Calculated properties

Within GGA-PBEsol, RhGaS (Pmn2_1) (uniaxial strain ε = +2% along [010]) is found to have a volume of 15.9 Å³/atom.
Ti2V3Mn (R-3m) was studied in r²SCAN, where its calculated band gap equals 0.00 eV.
Within GGA-PBEsol, SrCaN4 (C2) (remark: without LO-TO splitting) is found to have a top optical phonon of 1591 cm-1.
ordered RhSn1.5Si0.5 (Fmm2) was studied in GGA-PBEsol, where its density of states within about 0.2 eV of the Fermi level equals 0.385 states/eV per atom, its shear modulus (Hill average) equals 55.08 GPa, its Young's modulus (Hill average) equals 145.8 GPa, its Poisson's ratio (Hill average) equals 0.324, its longitudinal speed of sound in a polycrystal equals 4.830 km/s and its transverse speed of sound in a polycrystal equals 2.467 km/s.